Calculated properties

## clean a-InGaZnO4 slab, C atom (bonded to H and 2 C) of intact adsorbed hexafluoroacetylacetone (enol), 0.86 nm⁻² coverage
PBEsol ΔSCF on r2SCAN+rVV10 geometries results
remark: not checked against measurements; one small patch, and a learned potential made the glass; at best metastable, as a reacted form is lower; a bond of the surface opens
chemical shift ΔE_b of the C 1s binding energy relative to the C site bonded to H and 2 C in gas-phase hfacH: -1.34 eV

## reaction Ru(Me-amd)2(CO)2* + H* → Ru(Me-amd)(CO)2* + HMe-amd* on Ru(10-15), HMe-amd: N,N'-dimethylacetamidine, Me-amd: N,N'-dimethylacetamidinate
harmonic transition-state theory on RPBE//rev-vdW-DF2 results
remark: a lower path, on which other bonds change too, may exist; only an estimate, as no saddle converged; further bonds break past the saddle
log10 of the forward rate constant in site⁻¹ s⁻¹ at 200 °C and unit coverages: 3.1
log10 of the forward rate constant in site⁻¹ s⁻¹ at 300 °C and unit coverages: 5.0
log10 of the forward rate constant in site⁻¹ s⁻¹ at 400 °C and unit coverages: 6.4
log10 of the reverse rate constant in s⁻¹ at 300 °C, per site at unit coverages: -8.2

## β-Si3N4, yttrium on the silicon site (Y_Si), spin-1/2 center with charge 0, near-Cs symmetry
DD-PBE0 on HSE06 geometries results
total spin population on the N atoms: 1.00 electrons
total spin population on the Si atoms: 0.00 electrons
total spin population on the Y atoms: -0.01 electrons

## Ir_3 cluster adsorbed on W(110), best structure from the search, no reaction with the substrate
PBEsol results
remark: the same calculation in r2SCAN+rVV10 missed its lab check
average adatom–adatom binding energy per atom of the cluster, isolated-adatom reference (positive = attractive): 0.15 eV
adatom detachment energy (one atom, final state an isolated adatom): 0.39 eV
energy per metal atom referenced to the bulk phase of the metal: -0.20 eV
binding energy per atom relative to free atoms (positive = bound): 8.58 eV